Crystal & Symmetry & Theory & Lowest optical phonon frequency at Γ (imaginary shown as negative) [cm^-1] \\
\hline
CaAgTeBr & R$\bar{3}$m & PET-MAD-S 1.6+D3(BJ) (machine-learned potential) & 29.57 \\
CoNi$_3$Cu$_4$ & P$\bar{4}$m2 & DFT (LDA) & 144.5 \\
ordered W$_{0.125}$Mo$_{0.875}$ & Fm$\bar{3}$m & DFT (PBEsol) & 19.80 \\
AsInPbCl$_6$ & P312 & SevenNet-0 (machine-learned potential) & -128.3 \\